First-principles data

ωB97X-D3(BJ) run on gaseous MoCl5(SMe2), name: pentachloro(dimethyl sulfide)molybdenum finished: largest Cl-Mo-S angle = 178 degrees
ωB97X-D3(BJ) run on gaseous MoSCl3, name: trichlorosulfidomolybdenum finished: largest Cl-Mo-S angle = 117 degrees